Calculated properties

At the DD-PBE0 on HSE06 geometries level, the As_Al defect in α-Al₂O₃ in R3̄c, No. 167 (charge -1, spin 1/2, about C3 symmetry, nucleus: As with 3 O at 1.98 Å, part of the defect and with the most spin) shows a quadrupole coupling eQVzz/h of ⁷⁵As of -392 MHz and a net spin on the atom (in its Voronoi cell) of 0.655 electrons. At the DFT-r2SCAN level, the W_B defect in cubic BN (neutral, 1 unpaired electron) (remark: the force constants are rough) shows an on-site force constant of W (softest direction) of 35.7 eV/Å², an on-site force constant of W (intermediate direction) of 35.9 eV/Å² and an on-site force constant of W (stiffest direction) of 45.7 eV/Å². At the LAK on r2SCAN geometries level, an O atom (bonded to 1 In, 2 Ga and 1 Zn; 3.95 Å from the defect) at an O vacancy (charge 0; the missing O was bonded to 2 Ga and 2 Zn; nearest metals Ga at 1.5 Å, Zn at 1.8 Å, Zn at 1.9 Å, Ga at 2.4 Å and Zn at 3.5 Å) in InGaZnO₄ (amorphous, quench rate = 3 K/ps) (remark: such values missed their lab check; a learned potential made the glass) shows a quadrupole coupling C_Q of ¹⁷O of -3.16 MHz. At the DFT-r2SCAN level, R3m-phase InGaZnO₄ doped on the Ga site at Sb/(Sb + Ga) = 25 at.% (3.1×10²¹ Sb atoms/cm³) (crystal with Ga and Zn in separate layers, periodic array of neutral dopants, at the undoped r2SCAN lattice, no spin-orbit coupling) (remark: not checked against measurements; the conduction band edge is ill-defined) shows a shift on doping of the lowest level into which the conduction band edge splits of -1.201 eV, a spectral weight of the lowest level into which the conduction band edge splits of 65 %, a shift on doping of the second-lowest level into which the conduction band edge splits of 1.262 eV and a spectral weight of the second-lowest level into which the conduction band edge splits of 32 %. At the ωB97M-V//ωB97X-D3(BJ) level, gaseous HfCl3(Me-amd) (name: trichloro(N,N'-dimethylacetamidinato)hafnium) (remark: not checked against measurements) shows a vertical ionization energy of 8.68 eV, an adiabatic ionization energy of 8.29 eV, a vertical electron affinity of 0.02 eV, an adiabatic electron affinity of 0.49 eV and an anion vertical detachment energy of 1.63 eV. At the r2SCAN+rVV10 level, vacancy-compensated Y-doped ZrO₂ (monoclinic, P21/c) with 12.5% Y on cation sites and 3.12% vacancies on O sites (clamped to the polar phase's (001) plane at +2% biaxial strain, in its own lowest orientation, one quasi-random Zr28Y4O62 cell) shows a mean Bader charge of Y of 2.24 e, a mean Bader charge of Zr of 2.67 e and a mean Bader charge of O of -1.35 e. According to RPBE//rev-vdW-DF2, the reaction Al(N(CH3)2)2(iPr-amd)* → Al(N(CH3)2)2* + iPr-amd* on Al/Ni-terminated NiAl(110) (iPr-amd: N,N'-diisopropylacetamidinate) (remark: the barrier may be too low, as DFT didn't follow the whole path) has an energy of the transition state relative to the gas-phase reactant of 1.47 eV. According to harmonic transition-state theory on r2SCAN+rVV10//rev-vdW-DF2, the reaction NH3* + F* → NH2* + HF* on Ir(111) precovered with 13.6 F per nm² (1.03 nm² cell) (remark: the same calculation in rev-vdW-DF2 missed its lab check on clean surfaces' barriers; only an estimate, as no saddle converged; may be too fast, as any rise to the separated fragments isn't counted) has a log10 of the forward rate constant in s⁻¹ (200 °C, per site at unit coverages) of 0.8, a log10 of the forward rate constant in s⁻¹ (300 °C, per site at unit coverages) of 3.0 and a log10 of the forward rate constant in s⁻¹ (400 °C, per site at unit coverages) of 4.6. At the harmonic transition-state theory on r2SCAN+rVV10//rev-vdW-DF2 level, the elementary step CF* -> C* + F* on the Cu(111) surface (remark: the same calculation in rev-vdW-DF2 missed its lab check on barriers) shows a log10 of the forward rate constant in s⁻¹ (200 °C) of -4.1, a log10 of the forward rate constant in s⁻¹ (300 °C) of -1.0, a log10 of the forward rate constant in s⁻¹ (400 °C) of 1.1 and a log10 of the backward rate constant in s⁻¹ (300 °C, per site at unit coverages) of 1.9. According to r2SCAN+rVV10, the reaction Si-O + H2O → Si-OH + H-O of one molecule with one Si-O bond in H-free a-SiO_xC_y with 9 at.% C (cell composition Si₄₂C₁₀O₆₄) (at one 1.63 Å bond picked as typical, with the attacked Si bonded to 4 O, and the leaving O to 2 Si at an angle of 134° to the bond) (remark: the glass is a bond-switching model) has a zero-point correction to the energy of the molecule beside the bond before it reacts (relative to the free gas and the empty glass) of 0.12 eV. According to r2SCAN+rVV10//rev-vdW-DF2, the reaction BH3* → BH2* + H* on Mo(110) precovered with 5.3 Cl per nm² (1.12 nm² cell) (remark: not checked against measurements; the layer rearranges into a higher form than its reference, and a lower one may exist) has a reaction energy (each species adsorbed separately) of -0.32 eV. According to B3LYP-D4/C-PCM with no outer waters, [IrCl₅(H₂O)]⁻ dissolved in water (octahedral, doublet) has a O-H bond length of the most positive H of 0.975 Å, a zero-point energy of 82.9 kJ/mol and a coordination number of Ir of 6.